formula  symmetry  method  remark  highest zone-center phonon [cm⁻¹]
Fe3CoMn2  P4/mmm  MEAM (force field)  without LO-TO splitting  264